First-principles data

1. Al(IO3)3 (P63), at 300 K: DFT-r2SCAN phonon thermal conductivity (κ<sub>ph</sub>) 2.2 W/m·K, lattice thermal conductivity κ<sub>pure</sub> of isotopically pure material 2.2 W/m·K, phonon thermal conductivity κ<sub>ph</sub> in grains of size 100 nm 1.6 W/m·K, phonon thermal diffusivity 1.0 mm²/s, heat capacity at constant volume (C<sub>v</sub>) 2.17 MJ/(m³ K), heat-capacity-weighted anharmonic linewidth (% of frequency) 1.8
2. GaSe<sub>2</sub> (P-1): r²SCAN+rVV10 (remark: has imaginary modes; without LO-TO splitting) highest-frequency Γ mode without LO–TO splitting 312 1/cm
3. BaCa<sub>2</sub>Y<sub>6</sub>O<sub>12</sub> (P-6): DFT-r2SCAN (remark: without LO-TO splitting) highest-frequency Γ mode without LO–TO splitting 620 1/cm
4. SrFe<sub>2</sub>O<sub>4</sub> (P2<sub>1</sub>/m): r²SCAN+U u<sub>rms</sub>(Sr) along a at 298 K 0.081 Å, root-mean-square displacement of strontium atoms along b at 298 K 0.076 Å, rms vibrational amplitude of strontium in the c direction at 298 K 0.069 Å, u<sub>rms</sub>(Fe) along a at 298 K 0.064 Å, root-mean-square displacement of iron atoms along b at 298 K 0.069 Å, rms vibrational amplitude of iron in the c direction at 298 K 0.068 Å
5. AgAuS<sub>4</sub> (P2/c), absolute temperature 600 K: DFT-r2SCAN median phonon MFP for thermal transport 21 nm, median group velocity of heat-carrying phonons 1.7 km s⁻¹, median phonon lifetime (heat-carrying modes) 12 ps
6. MgZnTi<sub>2</sub>O<sub>6</sub> (R3), absolute temperature 300 K: DFT-r2SCAN lattice contribution to the thermal conductivity along a within one grain of size 100 nm 4.3 W/m·K, lattice contribution to the thermal conductivity along b within one grain of size 100 nm 4.3 W/m·K, c-axis κ<sub>ph</sub> within one 100 nm crystallite 3.7 W/m·K
7. CsMgPO<sub>4</sub> (P2<sub>1</sub>/c): DFT-r2SCAN static dielectric constant κ 7.4
8. Ba<sub>2</sub>CrN<sub>3</sub> (P-1), absolute temperature 300 K: DFT-r2SCAN upper cut-off frequency enclosing 50% of the integrated spectral thermal conductivity κ(ω) 42 1/cm, upper cut-off frequency enclosing 90% of the integrated spectral thermal conductivity κ(ω) 137 1/cm
9. BaTi<sub>2</sub>F<sub>10</sub> (C2/c): DFT-r2SCAN one-dimensional r.m.s. amplitude of vibration of barium atoms at 298 K 0.102 Å, one-dimensional r.m.s. amplitude of vibration of titanium atoms at 298 K 0.090 Å, one-dimensional r.m.s. amplitude of vibration of fluorine atoms at 298 K 0.133 Å
10. Zn<sub>2</sub>Si<sub>2</sub>As<sub>3</sub>P (C2): DFT-r2SCAN refractive index for light polarized along the b axis 3.243, refractive index n for polarisation along θ = 17° from z, φ = 180° from x 3.244, refractive index n for polarisation along θ = 73° from z, φ = 0° from x 3.274
11. InSiS<sub>3</sub> (P-31m), p-type conduction: HSE06+SOC Seebeck coefficient at 300 K and a carrier concentration of 1e+18 cm⁻³ 630 μV/K, Seebeck coefficient at 300 K and a carrier concentration of 1e+19 cm⁻³ 432 μV/K, Seebeck coefficient at 300 K and a carrier concentration of 1e+20 cm⁻³ 236 μV/K, Seebeck coefficient at 300 K and a carrier concentration of 1e+21 cm⁻³ 69 μV/K
12. Ba<sub>4</sub>In<sub>2</sub>Te<sub>2</sub>S<sub>5</sub> (P4/mbm): r²SCAN+rVV10 isochoric specific heat capacity (298 K) 0.259 J/(g K)
13. wurtzite GeSi (P6<sub>3</sub>mc): DFT-r2SCAN frequency of the most intense IR-active phonon 412 1/cm, infrared intensity I<sub>IR</sub> of the strongest IR-active phonon 2.44 km/mol, ΣI_IR 3.90 km/mol, highest polar LO phonon frequency 412 1/cm
14. anatase HfO<sub>2</sub> (I4<sub>1</sub>/amd), absolute temperature 600 K: DFT-r2SCAN lattice contribution to the thermal conductivity parallel to a 9.0 W/m·K, lattice contribution to the b-axis thermal conductivity 9.0 W/m·K, κ<sub>lat</sub> (c axis) 4.0 W/m·K
15. Pb2CdTeO6 (C2/c), at 300 K: DFT-r2SCAN median phonon MFP for thermal transport 11 nm, median group velocity of heat-carrying phonons 1.8 km s⁻¹, median phonon lifetime (heat-carrying modes) 5.9 ps
16. Cu2BeSiSe4 (I-42m), electrons: r²SCAN+SOC (remark: The undoped crystal's own electrons and holes change the coefficient by 10 μV/K or more up to 10¹⁸ per cm³ at 900 K, and the second set's often at heavier doping and lower temperature too. Those values hang on the gap, and on giving electrons and holes the same relaxation time. r2SCAN usually makes a gap too narrow. HSE06 gives these bands a gap of 1.63 eV) max. power factor/τ (Seebeck magnitude ≥ 100 μV/K, T = 600 K) 20 ×10¹⁰ W/(m K² s)